## IrCo4Ag3 (P3m1)
DFT-PBEsol results
magnetization M: 0.87 μB/atom

## Cu3Co2 (C2/m)
DFT-PBEsol results
magnetization M: 0.58 μB/atom

## CrBO4 (I-4), (100) surface, 4.6 Å film
r2SCAN+rVV10 results
magnetization M: 0.17 μB/atom

## Fe2NiAs (I-4)
DFT-r2SCAN results
magnetization M: 1.22 μB/atom